First-principles data

Q: What does r2SCANh give for CaMgSn [F-43m]?
A: The net spin moment is 0.00 μB per atom.

Task: estimate the DFT-PBE result for B3C13Y4 [Pm].
Answer: net spin moment 0.00 μB per atom

Task: estimate the DFT-r2SCAN result for Cr2Li3MoO6 [C2/m] (remark: the magnetic order is undecided).
Answer: net spin moment 0.25 μB per atom

Task: estimate the r2SCAN+rVV10 result for CaI6Th [P-31c].
Answer: net spin moment 0.00 μB per atom

Q: What does r2SCAN+rVV10 give for I-AuBr?
A: The net spin moment is 0.00 μB per atom.

Task: estimate the DFT-HSE06 result for O7Sn2Sr3 [Cmcm].
Answer: net spin moment 0.00 μB per atom

Task: estimate the DFT-PBE result for Sc3Zr [Pm-3m].
Answer: net spin moment 0.00 μB per atom

Task: estimate the DFT-r2SCAN result for Na2BiO3 [C2].
Answer: net spin moment 0.00 μB per atom

Q: What does DFT-r2SCAN give for B4GdNb [P6/mmm]?
A: The net spin moment is 1.17 μB per atom.

Task: estimate the BEEF-vdW result for In2Ni3 [P63/mmc].
Answer: net spin moment 0.00 μB per atom

Q: What does DFT-r2SCAN give for AsB2NaO6 [I41/a]?
A: The net spin moment is 0.00 μB per atom.

Q: What does DFT-r2SCAN give for K4O8Pb3 [R-3m]?
A: The net spin moment is 0.00 μB per atom.

Q: What does DFT-PBE give for RbAuSe [Cmcm]?
A: The net spin moment is 0.00 μB per atom.

Q: What does DFT-r2SCAN give for CdLaZn3 [Cmcm]?
A: The net spin moment is 0.00 μB per atom.

Q: What does DFT-r2SCAN give for ClCs3O [R-3]?
A: The net spin moment is 0.00 μB per atom.

Task: estimate the r2SCANh result for CaCdO2 [R-3m].
Answer: net spin moment 0.00 μB per atom